PBEsol predicts that a Ta atom occupying a Mo lattice site (Ta_Mo) in C2 Mo1 Si1 (R3m) (25% Ta) has a N(E) within ~0.4 eV of EF of 0.416 states/eV per atom.
r2SCAN gives C1 Hf4 N3 (C2/m) an a-axis lattice constant of 10.65 Å, a cell length b of 3.212 Å, a c of 5.566 Å and a conventional-cell β of 99.96 °.
r2SCAN+SOC gives a Hf2 Mo1 Pb2 Zr1(001) slab (Immm) (7.6 Å film) a N(E) within ~0.2 eV of EF of 0.538 states/eV per atom.
PBEsol predicts that the (111) surface of L12 FePd3 (Pm-3m) (8.8 Å film) has a magnetization M of 1.05 μ_B/atom.
r2SCAN predicts that a (110) film of ScNbGa2 (about 8 Å thick) has a work function Φ of 3.78 eV.
SCAN predicts that a neutral Si-on-Ni antisite in CoNi3Si8 (Pm-3m) (24-atom cell) has a N(E) within ~0.4 eV of EF of 0.261 states/eV per atom.
MACE-MPA-0 (machine-learned potential) predicts that Al2 N1 P1 (P3m1) has a single-crystal elastic constant C44 of 53.89 GPa, a νH of 0.300, an empirically estimated Vickers hardness of 8.209 GPa, an aggregate compressional wave velocity VP of 8.395 km/s, an aggregate shear-wave velocity VS of 4.485 km/s and a ΘD (elastic) of 602.1 K.
MACE-MPA-0 (machine-learned potential) gives ordered ScAl0.5Ga0.5O3 (R3) a GH of 86.39 GPa, a polycrystalline Young's modulus (Hill) of 224.0 GPa, a maximum phonon frequency at Γ (simulation cell) of 643.6 cm⁻¹, an E_mix (ref. ScAlO3 and ScGaO3, both R32) of -2.612 meV atom⁻¹, a νH of 0.296 and an aggregate compressional wave velocity VP of 8.228 km/s.